DFT results

AlGeTe3, neutral Te vacancy in a sheet, 40-atom cell
functional: r2SCAN+D3(BJ)
remark: doubtful
electron affinity: 4.1 eV

MnAuCuAl in F-43m, #216, neutral vacancy on the Al sublattice, 32-atom cell, from the pure elements
functional: MACE-MPA-0 (machine-learned potential)
formation energy: 1.7 eV

ordered Hf0.5Zr0.5SnS4 in P2/m, #10
functional: HSE06+D3(BJ)
calculated band gap: 0.8 eV

CaCu12 in C2/m, #12, neutral C interstitial, 26-atom cell
functional: r²SCAN
largest shift of a host atom: 0.107 Å

CaZrO3 in Cmcm, (010) surface, 20.7 Å film
functional: r²SCAN
ionization energy: 3.1 eV

HfTaNb6 in Amm2, #38
functional: HSE06
density of states within about 0.4 eV of the Fermi level: 1.115 states/eV per atom

Ta2RuPt in C2/m, #12
functional: PET-OMat-S (machine-learned potential)
remark: without LO-TO splitting
highest zone-center phonon frequency: 198 cm-1

CuIn in P6/mmm
functional: PET-OMAD-S (machine-learned potential)
volume: 18 Å³/atom

ordered AgFeRh4Al1.5Ga0.5 in I4/mmm, #139
functional: PBEsol+DMFT
largest lasting moment of a d shell in the paramagnet: 2.968 μB
largest instantaneous moment of a d shell: 3.108 μB

BaLaZn2Si2 in P-3m1, Mg substituting for Zn, 1 in 8
functional: HSE06
density of states within about 0.4 eV of the Fermi level: 0.440 states/eV per atom

Ru3IrCo3 in P3m1, #156, Ni incorporated on the Co sublattice (site 1 of 6), 5.56% Ni
functional: PBEsol
density of states within about 0.4 eV of the Fermi level: 1.068 states/eV per atom
spin polarisation near the Fermi level: -11.18 %
net spin moment of the cell: 25.26 μB
largest spin moment on one atom: 1.733 μB

LaRhGe(1 1 0) slab in C2/m, #12, 8.2 Å film
functional: r²SCAN
mean distance to the nearest neighbour: 2.499 Å
distance between the film's outermost nuclei: 7.232 Å
shortest distance between two atoms: 2.436 Å

ZrNb3V8 in P3m1, #156, neutral vacancy on the Nb sublattice (next to 3 Nb, 12 V and 1 Zr), 36-atom cell
functional: r2SCAN+D3(BJ)
density of states within about 0.4 eV of the Fermi level: 1.184 states/eV per atom

ordered Cs0.5K0.5CdSb in P-3m1, #164, neutral vacancy on the Sb sublattice, 24-atom cell
functional: r²SCAN
remark: doubtful
net spin moment of the cell: 0.455 μB
largest spin moment on one atom: 0.034 μB

CeNiB4 in I4/mmm, neutral Ni-on-B antisite (3-fold site), 24-atom cell, from the pure elements
functional: mBEEF
remark: doubtful: it includes the strain energy of another functional's geometry
formation energy: 1.6 eV

Sn2Ge7Si3 in Cm, #8
functional: HSE06
formation energy: 0.1 eV/atom